Computed values

reduced-density amorphous InGaZnO$_4$ (ρ = 5.53 g cm⁻³), O atom (bonded to 2 In and 2 Ga; 3.02 Å from the defect) at an O vacancy (charge 0; the missing O was bonded to 1 In and 2 Ga; nearest metals Ga at 1.5 Å, In at 1.7 Å, Ga at 2.5 Å, Zn at 3.3 Å and In at 3.4 Å) by HSE06 on r2SCAN geometries (remark: such values missed their lab check; a learned potential made the glass) => ¹⁷O quadrupolar coupling constant C_Q -1.59 MHz